{"formula": "Nb10Ge7(10-11) slab", "sg": "P-31m, trigonal", "case": "8.4 Å thin film", "xc": "MACE-MPA-0 (machine-learned potential)", "γ_surf [J/m²]": 1.7}
{"formula": "Fe4Pt3Ni", "sg": "P4/mmm", "case": "(110) surface, 3.8 Å film", "xc": "PET-OMat-S (machine-learned potential)", "γ_surf [J/m²]": 2.2}
{"formula": "Hf2RuRh", "sg": "Fm-3m", "case": "(110) surface, 4.6 Å film", "xc": "MACE-MPA-0 (machine-learned potential)", "γ_surf [J/m²]": 1.7}
{"formula": "La3ZnIn2(11-20) slab", "sg": "P-3m1, trigonal", "case": "8.1 Å thin film", "xc": "N12", "remark": "doubtful: it includes the strain energy of another functional's geometry", "γ_surf [J/m²]": 0.9}
{"formula": "Sc3NiZn2(110) slab", "sg": "P4/mmm, tetragonal", "case": "9.1 Å thin film", "xc": "DFT (r2SCAN)", "γ_surf [J/m²]": 1.4}
{"formula": "Rb2K2CdP2(11-20) slab", "sg": "R-3m, rhombohedral", "case": "8.7 Å thin film", "xc": "SG4", "remark": "doubtful: it includes the strain energy of another functional's geometry", "γ_surf [J/m²]": 0.3}
{"formula": "Ag3Te", "sg": "P63/mmc", "case": "(0001) surface, 9.5 Å film", "xc": "r²SCAN+SOC", "γ_surf [J/m²]": 0.6}
{"formula": "BaMgH4(110) slab", "sg": "Cmcm, orthorhombic", "case": "11.8 Å thin film", "xc": "r²SCAN+SOC", "γ_surf [J/m²]": 0.6}
{"formula": "BaCu2P2(101) slab", "sg": "I4/mmm, tetragonal", "case": "11.3 Å thin film", "xc": "hybrid DFT (HSE06)", "remark": "doubtful: it includes the strain energy of another functional's geometry", "γ_surf [J/m²]": 0.7}
{"formula": "Hf2ZnSi", "sg": "P21/m", "case": "(110) surface, 8.9 Å film", "xc": "DFT (r2SCAN)", "γ_surf [J/m²]": 2.5}
{"formula": "LaYPdCu(110) slab", "sg": "F-43m, cubic", "case": "10.0 Å thin film", "xc": "optPBE-vdW", "remark": "doubtful: it includes the strain energy of another functional's geometry", "γ_surf [J/m²]": 0.9}
{"formula": "W3Al8(100) slab", "sg": "C2/m, monoclinic", "case": "8.9 Å thin film", "xc": "DFT (LDA)", "γ_surf [J/m²]": 2.5}
{"formula": "Nb4InB2P(11-20) slab", "sg": "P-6m2, hexagonal", "case": "8.2 Å thin film", "xc": "PET-OMAD-S (machine-learned potential)", "γ_surf [J/m²]": 2.7}
{"formula": "Ca2MgRh3(10-10) slab", "sg": "P63/mmc, hexagonal", "case": "4.7 Å thin film", "xc": "hybrid DFT (HSE06)", "remark": "doubtful: it includes the strain energy of another functional's geometry", "γ_surf [J/m²]": 1.1}
{"formula": "SrI2 (strontium iodide)", "sg": "Pbca, orthorhombic", "case": "(010) surface, 15.2 Å thin film", "xc": "DFT-PBEsol", "γ_surf [J/m²]": 0.2}
{"formula": "CsOsNO3", "sg": "Pnma", "case": "(010) surface, 10.9 Å film", "xc": "r²SCAN+D3(BJ)-ATM", "γ_surf [J/m²]": 0.2}
{"formula": "RuB2 (ruthenium diboride)", "sg": "Pmmn, orthorhombic", "case": "(110) surface, 9.7 Å thin film", "xc": "DFT (LDA)", "remark": "doubtful: it includes the strain energy of another functional's geometry", "γ_surf [J/m²]": 2.5}
{"formula": "V", "sg": "Pm-3n", "case": "(001) surface, 4.1 Å film", "xc": "r²SCAN+D3(BJ)-ATM", "γ_surf [J/m²]": 3.2, "experiment": "V (bcc, Im-3m): mean surface energy 2.5 J/m²"}
{"formula": "HfTeH2(11-20) slab", "sg": "R3m, rhombohedral", "case": "7.1 Å thin film", "xc": "hybrid DFT (HSE06)", "γ_surf [J/m²]": 0.6}
{"formula": "MnFe3Co", "sg": "Cm", "case": "(010) surface, 3.9 Å film", "xc": "DFT-PBEsol", "γ_surf [J/m²]": 2.9}
{"formula": "VN (vanadium nitride)", "sg": "I41md, tetragonal", "case": "(110) surface, 5.6 Å thin film", "xc": "HISS", "remark": "doubtful: it includes the strain energy of another functional's geometry", "γ_surf [J/m²]": 3.4}
{"formula": "Ca4AuZn(101) slab", "sg": "P4/mmm, tetragonal", "case": "10.5 Å thin film", "xc": "rev-vdW-DF2", "remark": "doubtful: it includes the strain energy of another functional's geometry", "γ_surf [J/m²]": 0.8}
{"formula": "W5Mo(100) slab", "sg": "C2/m, monoclinic", "case": "4.7 Å thin film", "xc": "DFT-PBEsol", "remark": "doubtful: this method may have relaxed the cell to another structure than the given one", "γ_surf [J/m²]": 4.5}
{"formula": "Si4C(11-20) slab", "sg": "R-3m, rhombohedral", "case": "5.2 Å thin film", "xc": "AM05", "remark": "doubtful: it includes the strain energy of another functional's geometry", "γ_surf [J/m²]": 1.0}